DFT results

compound & experiment & functional & remark & result \\
\hline
P-6m2 WN(10-10) on P42/nmc ZrO2(001), fit 2 & - & r²SCAN+rVV10 & this method failed a lab check: work of separation & interfacial work of separation 0.390 J/m2 \\
Ti3Al(0001) [P6_3/mmc] deposited on BN(0001) [P6_3/mmc] & - & r²SCAN+rVV10 & this method failed a lab check: work of separation & interfacial work of separation 0.386 J/m2 \\
Cmcm ZrSi2(021) on P6/mmm YGa2(11-20) & - & r²SCAN+rVV10 & - & interfacial work of separation 2.24 J/m2; shortest distance across the interface 2.35 angstrom; contact potential across the interface 0.482 eV \\
GaS(0001) [P6_3/mmc] deposited on LaBr3(10-10) [P6_3/m] & - & r²SCAN+rVV10 & - & interfacial work of separation 0.149 J/m2; shortest distance across the interface 3.42 angstrom; interface dipole -0.00139 eV \\
Pt(111) [Fm-3m] deposited on Mn2Au(001) [I4/mmm], coincidence cell 2 & - & r²SCAN+rVV10 & - & interfacial work of separation 4.37 J/m2; shortest distance across the interface 2.42 angstrom; contact potential across the interface 1.92 eV \\
GaSb(110) [F-43m] deposited on SiGe(110) [F-43m] & - & r²SCAN+rVV10 & - & interfacial work of separation 1.47 J/m2; shortest distance across the interface 2.37 angstrom; interface dipole -0.501 eV \\
SnTe(110) [Fm-3m] deposited on InSb(110) [F-43m] & - & r²SCAN+rVV10 & - & interfacial work of separation 0.717 J/m2; shortest distance across the interface 2.93 angstrom; interface dipole -0.0123 eV \\
NaF(100) [Fm-3m] deposited on Lu2SiO5(10-1) [C2/c] & - & r²SCAN+rVV10 & - & interfacial work of separation 0.715 J/m2; shortest distance across the interface 2.20 angstrom; interface dipole -2.85 eV \\
P42/mnm ZnF2(100) on F-43m AlAs(110) & - & r²SCAN+rVV10 & - & interfacial work of separation 1.59 J/m2; shortest distance across the interface 1.76 angstrom; interface dipole -0.730 eV \\
LaAlO3(10-14) [R-3c] deposited on Si(110) [Fd-3m] & - & r²SCAN+rVV10 & - & interfacial work of separation 2.11 J/m2; shortest distance across the interface 1.75 angstrom; interface dipole -2.57 eV \\
MgB2(10-11) [P6/mmm] deposited on NbN(10-10) [P-6m2] & - & r²SCAN+rVV10 & - & interfacial work of separation 2.79 J/m2; shortest distance across the interface 1.51 angstrom; contact potential across the interface -1.97 eV \\
AlGaN2(100) [Pmc2_1] [wurtzite (11-20)] deposited on ZnGa2S4(100) [I-4], coincidence cell 2 & - & r²SCAN+rVV10 & - & interfacial work of separation 0.590 J/m2; shortest distance across the interface 1.91 angstrom; interface dipole -1.11 eV \\
GeTe(111) [Fm-3m] deposited on AgGaTe2(101) [I-42d] & - & r²SCAN+rVV10 & - & interfacial work of separation 0.376 J/m2; shortest distance across the interface 2.57 angstrom; interface dipole -0.146 eV \\
Cu(001) on polar orthorhombic hafnia-type ZrO2(100) & Cu on ZrO2: work of adhesion = 0.65 J/m² (liquid metal) & r²SCAN+rVV10 & this method failed a lab check: a work of adhesion's change between two substrates & interfacial work of separation 1.05 J/m2; work of adhesion (capped at twice the metal surface energy) 1.05 J/m2; equilibrium contact angle 119 ° \\
BeO(11-20) [P6_3mc] deposited on GaN(100) [F-43m], coincidence cell 2 & - & r²SCAN+rVV10 & - & interfacial work of separation 2.86 J/m2; shortest distance across the interface 1.69 angstrom; interface dipole 1.31 eV \\
ZnCl2(010) [Pna2_1] deposited on PbSe(100) [Fm-3m] & - & r²SCAN+rVV10 & - & interfacial work of separation 0.587 J/m2; shortest distance across the interface 2.43 angstrom; interface dipole 1.87 eV \\
Ta2AlC(0001) [P6_3/mmc] deposited on Ge3N4(10-10) [P31c] & - & r²SCAN+rVV10 & this method failed a lab check: work of separation & interfacial work of separation 3.61 J/m2 \\
Au(100) [Fm-3m] deposited on ScPO4(110) [I4_1/amd] & - & r²SCAN+rVV10 & this method failed a lab check: work of separation & interfacial work of separation 0.423 J/m2 \\
NaBr(100) [Fm-3m] deposited on CdZnTe2(001) [P-4m2] [zincblende (100)] & - & r²SCAN+rVV10 & - & interfacial work of separation 0.226 J/m2; shortest distance across the interface 2.76 angstrom; interface dipole -0.982 eV \\
LiCl(100) [Fm-3m] deposited on CuBS2(101) [I-42d] & - & r²SCAN+rVV10 & - & interfacial work of separation 0.355 J/m2; shortest distance across the interface 2.37 angstrom; interface dipole -1.43 eV \\
AgBr(110) [Fm-3m] deposited on ZnSe(110) [F-43m], coincidence cell 2 & - & r²SCAN+rVV10 & - & interfacial work of separation 0.848 J/m2; shortest distance across the interface 2.57 angstrom; interface dipole 0.00156 eV \\
P63/mmc Co(10-10) on Fm-3m LiF(100) & - & r²SCAN+rVV10 & this method failed a lab check: work of separation & interfacial work of separation 0.412 J/m2 \\
Ir(001) on rutile-type GeO2(110) & - & r²SCAN+rVV10 & this method failed a lab check: a work of adhesion's change between two substrates & interfacial work of separation 1.69 J/m2; work of adhesion (capped at twice the metal surface energy) 1.69 J/m2; equilibrium contact angle 122 ° \\
GaSb(110) [F-43m] deposited on RbI(110) [Fm-3m] & - & r²SCAN+rVV10 & - & interfacial work of separation 0.205 J/m2; shortest distance across the interface 2.95 angstrom; interface dipole 1.18 eV \\